Calculated properties

| Compound | Symmetry | Case | Method | Lattice parameter a [Å] | Unit-cell parameter c [Å] | Average distance from the dopant site to its 6 nearest neighbors [Å] | ΔV_atom/V_atom [%] |
|---|---|---|---|---|---|---|---|
| corundum-type In2O3 | R-3c | Si substituting for In, 12.5% Si | DFT-PBEsol | 5.435 | 14.40 | 1.865 | -4.007 |